We ran ωB97M-V//ωB97X-D3(BJ) on gaseous GaMe(Me-amd) (name: (N,N'-dimethylacetamidinato)(methyl)gallium) and found that its cation relaxation energy (E_relaxed − E_neutral geometry) is -1.28 eV and its E(anion//anion) − E(anion//neutral) is -0.54 eV. When gaseous GeHF2Cl (name: chlorodifluorogermane) is calculated with ωB97M-V//ωB97X-D3(BJ), the cation relaxation energy (E_relaxed − E_neutral geometry) is -0.62 eV. We ran ωB97M-V//ωB97X-D3(BJ) on gaseous Sb(OEt) (name: ethoxoantimony) and found that its cation relaxation energy (E_relaxed − E_neutral geometry) is -0.20 eV and its E(anion//anion) − E(anion//neutral) is -0.10 eV. We ran ωB97M-V//ωB97X-D3(BJ) on gaseous VCl3(SMe) (name: trichloro(methanethiolato)vanadium) and found that its cation relaxation energy (E_relaxed − E_neutral geometry) is -0.20 eV and its E(anion//anion) − E(anion//neutral) is -0.50 eV.